{"formula": "a Si vacancy with added 4 H near the interface of SiO2 on the polar faces of 4H-SiC", "case": "0.7 Å into the 4H-SiC from interface 1, the Si face, (0001), of 4H-SiC against SiO2", "xc": "hybrid DFT (HSE06)", "remark": "one site in one model; the defect moves or rebonds away from this site; its depth differs with its charge; this method missed its lab check", "isotropic C-13 hyperfine coupling of the atom with the most spin (charge state +3) [MHz]": 94.5}